| Formula | System | Functional | Remark | D_0 [eV] |
|---|---|---|---|---|
| the gas-phase dissociation TeMe(NHtBu) → Te(NHtBu) + CH3 | - | B2GP-PLYP-D3(BJ)//ωB97X-D3(BJ) | not checked against measurements | 2.06 |
| the gas-phase dissociation MnCp(C2Me2)(CO) → Mn(C2Me2)(CO) + Cp | C2Me2: 2-butyne | PBE0-D3(BJ)//ωB97X-D3(BJ) | not checked against measurements; a ground state's spin is unsure | 3.16 |
| the gas-phase dissociation LaCl2(OEt) → LaCl2 + OEt | - | B2GP-PLYP-D3(BJ)//ωB97X-D3(BJ) | not checked against measurements; a structure keeps a stray imaginary mode | 4.96 |
| gas-phase dissociation SeMe(OSiMe3) → Se(OSiMe3) + CH3 | - | ωB97M-V//ωB97X-D3(BJ) | not checked against measurements | 2.55 |
| gas-phase dissociation GaMe2(hmds) → GaMe2 + hmds | hmds: bis(trimethylsilyl)amido | PBE0-D3(BJ)//ωB97X-D3(BJ) | not checked against measurements | 4.00 |
| the gas-phase dissociation TeCl(OSiMe3) → Te(OSiMe3) + Cl | - | CCSD(T)//ωB97X-D3(BJ) | not checked against measurements | 2.69 |
| the gas-phase dissociation CoCp(PMe3) → Co(PMe3) + Cp | - | PBE0-D3(BJ)//ωB97X-D3(BJ) | not checked against measurements; a ground state's spin is unsure | 3.91 |
| gas-phase dissociation Te(NH2)(NHtBu) → Te(NH2) + NHtBu | - | PBE0-D3(BJ)//ωB97X-D3(BJ) | not checked against measurements | 2.07 |
| gas-phase dissociation MnCp(CO)2(PF3) → MnCp(CO)2 + PF3 | - | r2SCAN-D4//ωB97X-D3(BJ) | not checked against measurements; the double hybrid and the other functionals disagree; a ground state's spin is unsure | 2.27 |
| gas-phase dissociation V(SMe)4 → V(SMe)3 + SMe | - | PBE0-D3(BJ)//ωB97X-D3(BJ) | not checked against measurements | 2.59 |
| gas-phase TaCl₄(NH₂) fragmenting into TaCl₃(NH₂) and atomic chlorine | - | CCSD(T)//ωB97X-D3(BJ) | not checked against measurements | 3.93 |
| the gas-phase dissociation WOCl4(AsH3) → WOCl4 + AsH3 | - | CCSD(T)//ωB97X-D3(BJ) | not checked against measurements; some of this molecule's thresholds have a large triples correction | 0.33 |